Simulation summary

Q: What does PET-OMat-S (machine-learned potential) give for Cl₆SnZn (R3̄) (under biaxial strain of +3% in the (0001) plane, other dimensions fixed)?
A: The energy relative to the unstrained structure is 5.846 meV atom⁻¹ and the average in-plane normal stress (+ tensile, − compressive) is 1.173 GPa.

Q: What does PET-OMAD-S (machine-learned potential) give for ε-NTi₂ (biaxially strained by -1.2% in the (100) plane)?
A: The energy relative to the unstrained structure is -2.740 meV atom⁻¹ and the average in-plane normal stress (+ tensile, − compressive) is -2.931 GPa.

Task: estimate the PET-OMat-S (machine-learned potential) result for Cu₄Pd₈Sc₃Y (Immm) (+1.5% axial strain along [001] at fixed cross-section).
Answer: energy relative to the unstrained structure 2.068 meV atom⁻¹ and tension-positive uniaxial stress 2.758 GPa

Q: What does r²SCAN give for ordered Ga₀.₂In₀.₆Al₀.₂N (R3m) (uniaxial strain ε = -2.25% along [112̄0])?
A: The energy relative to the unstrained structure is 4.270 meV atom⁻¹ and the tension-positive uniaxial stress is -4.504 GPa.